* tetragonal Sn2NiFeV2 (space group No. 122), (110) surface, 6.1 Å thick: PBEsol (remark: doubtful) computed electronic band gap 0.00 eV
* tetragonal Zn4PtLa5 (space group No. 123), (110) surface, 7.8 Å thick: HSE06 computed electronic band gap 0.00 eV
* tetragonal In2SbBi (space group No. 122), (110) surface, 7.0 Å thick: GW (G₀W₀@r2SCAN) computed electronic band gap 0.83 eV
* cubic VCsN2 (space group No. 227): vdW-DF-cx computed electronic band gap 0.57 eV
* K3NaH4S4 (space group P1): TASK computed electronic band gap 5.62 eV
* AlCoRh2, (11-20)-oriented film, around 8 angstroms thick, outermost aluminum swapped out for nickel: HSE06 computed electronic band gap 0.00 eV
* orthorhombic RbCsBr2F2 (space group No. 63): DD-RSH-CAM+SOC computed electronic band gap 5.96 eV
* monoclinic PtPd3Ge2 (space group No. 15), (001) surface, 7.6 Å thick: HSE06 computed electronic band gap 0.00 eV